First-principles data

the 5-cation-layer free-standing (111) slab of cubic P-43m HfO2 (each surface carrying 4 added H2O per 44 Å²) was studied in r2SCAN+rVV10 (remark: not checked against measurements; the film left that phase as it relaxed, and what it became depends on the search; some molecules are loosely bound and turn easily; sensitive to the arrangement of H), where its mean length of the bonds from μ_2-OH to cations on the higher-vacuum-level face equals 2.14 Å, its mean Bader charge on OH coordinated to 2 cations on the higher-vacuum-level side equals -0.68 e, its mean Bader charge of H2O bound to no cations (at the face with the higher vacuum level) equals 0.00 e, its average bond length of H2O bonded to 1 cation on the surface with the higher vacuum level equals 2.34 Å and its average Bader charge of H2O bonded to 1 cation on the surface with the higher vacuum level equals 0.01 e.
Within r2SCAN+rVV10, an unsupported ultrathin film of rutile-phase TiO2 (P42/mnm) consisting of 10 cation planes parallel to (001) (2×2 surface unit cell, area 84 Å², NH3 adsorbed on both sides, 4 on each) (remark: not checked against measurements) is found to have an average M–OH bond length for surface OH coordinated to 2 cations of 2.04 Å and a mean Bader charge of surface μ_2-OH of -0.68 e.